Simulation summary

rev-vdW-DF2 run on solid Nb2Br10, molecular crystal, space group P-1, 1 formula unit per primitive cell finished: average Nb-Br bond distance = 2.549 Å, smallest intermolecular Br–Br separation = 3.69 Å